First-principles data

## pyridine adsorbed on bare Re(0001), coverage 0.95 per nm², intact
r2SCAN+rVV10 results
min. d(C–Re), adsorbate C to surface Re: 2.20 angstrom
min. d(N–Re), adsorbate N to surface Re: 2.11 angstrom
largest change in C-C bond length on adsorption: 0.059 angstrom
largest change in d(C–N) from the free to the adsorbed molecule: 0.053 angstrom
largest change in d(C–H) from the free to the adsorbed molecule: 0.014 angstrom